First-principles data

When interstitially dissolved sulfur at the asymmetric 70° boundary between (10 -6 -4 1) and (8 -6 -2 -9) facing planes in hcp ruthenium (site ranked 40 of 76 by stability with a machine-learned interatomic potential (1 = most stable), 0.99 solute atoms/nm²) is calculated with r2SCAN meta-GGA (remark: not checked against measurements), the energy of segregation from the most favorable bulk Ru site (negative for exothermic segregation) is -1.03 eV.